First-principles data

Compound  Symmetry  Functional  Result
Pu3Sb4  No. 220  r²SCAN+rVV10  formation energy from the elements -0.81 eV/atom
LaAsO4  No. 14  r²SCAN+rVV10  bulk modulus K 118 GPa